DFT results

* InGaS2 in R3m, -2% biaxial strain in the (0001) plane: HSE06+D3(BJ) calculated E<sub>gap</sub> 2.44 eV